formula, space group, system, functional, remark, result
"SiH3SiHSiH3* on Ni/Si-terminated NiSi(111) bearing 1.9 pre-adsorbed N,N′-dimethylacetamidinate (Me-amd) ligands per nm²", -, "1.54 nm² cell, Me-amd: N,N'-dimethylacetamidinate", rev-vdW-DF2, "this method missed its lab check on clean surfaces; the layer rearranges into a higher form than its reference, and a lower one may exist; the search may have missed a lower arrangement of the layer", ΔE_form (ref. SiH4(g) and H2(g)) -0.99 eV
diamond cubic Si, Fd-3m, "Bi on Si's site next to Te on Si's site, net spin 0 μB at charge +3 and 1 μB at charge +2", DD-r2SCAN, "one charge is never the lowest (negative U); the pair isn't bound at some charges; other motions may carry the capture; such barriers missed their lab check, and real ones can be far lower", electron capture barrier from Marcus theory (initial charge state +3) 1.19 eV